compound & symmetry & functional & volume [Å³/atom] \\
\hline
AgSbSeTe & P3m1 & DFT (PBE) & 27 \\